Simulation summary

We ran r2SCAN on Sc2Pd12Ge7 (P-6) and found that its density of states at the Fermi energy is 0.29 per eV per atom. We ran r²SCAN+rVV10 on rhombohedral LaKS2 (R-3m, rhombohedral) and found that its VBM-referenced center of mass of the occupied S 3p partial DOS is -0.93 eV. When orthorhombic AlCuMg (Imma, orthorhombic) is calculated with r2SCAN, the magnitude of the Cu quadrupole coupling constant is 14.3 MHz, the highest nuclear quadrupole resonance frequency of copper is 7.20 MHz, the Vzz(Al) is -1.29 ×10²¹ V/m², the EFG asymmetry parameter η at the Al site is 0.28, the magnitude of the Al quadrupole coupling constant is 4.56 MHz and the highest nuclear quadrupole resonance frequency of aluminum is 1.35 MHz. When tetragonal CoSc2 (I4/mcm, tetragonal) is calculated with r2SCAN, the log-log slope of magnetic moment versus volume is 5.23 and the bulk modulus under hydrostatic loading is 74.9 GPa. When monoclinic HfCe2K3Se6 (C2/m, monoclinic) is calculated with r²SCAN+rVV10, the calculated VBM–CBM gap is 0.00 eV. When monoclinic Sr2TeBrCl (C2/m, monoclinic) is calculated with r²SCAN+rVV10 shifted to the HSE06 gap, the threshold energy for direct absorption of 1 per micrometer is 3.94 eV, the calculated offset of the absorption onset above the band gap is 0.22 eV, the threshold energy for direct absorption of 10 per micrometer is 4.18 eV, the direct absorption coefficient at 589 nm is 0.00 per μm and the ideal solar cell efficiency for a 0.5 μm thick absorber with direct absorption only is 0.1 %. When CoFeCl4 (P-42c) is calculated with r²SCAN+U+rVV10, the μ_0M_s is 0.079 T. We ran r2SCAN on rhombohedral ReV4 (R-3m, rhombohedral) and found that its density of states at the Fermi energy is 1.12 per eV per atom.